crystal	space group	functional	atomic volume [Å³/atom]
ScHf3Rh4	Pmmm	DFT (r2SCAN)	17.1
HfCo4Al3	P4/mmm	DFT (r2SCAN)	12.6
ordered Cs0.5Li0.5AgCl2	I-42m	r²SCAN+rVV10	25.9
Co2Fe3SbP6O24	P1	r²SCAN+U	12.2
VInZnCl6	C2	r²SCAN+U+rVV10	25.8
MnSmSbO	P4/nmm	DFT (r2SCAN)	20.3
Al6Ag2Pd	Immm	DFT (r2SCAN)	18.0
CuGd2CsS4	Cmcm	r²SCAN+rVV10	24.4
Ta10Nb	C2/m	DFT (r2SCAN)	18.1
RhCoFe6	P4/mmm	DFT (r2SCAN)	12.0
Al11FeLa	C2/m	DFT (r2SCAN)	16.9
Sn2PtSc6	P-62m	DFT (r2SCAN)	22.7
Al3RhCa3Si2	P-62m	DFT (r2SCAN)	19.8
Yb2Mn2O7	Fd-3m	r²SCAN+U	10.8
MnMoN2	Pbcm	DFT (r2SCAN)	10.0
Li2SrSe2	P-3m1	DFT (r2SCAN)	23.2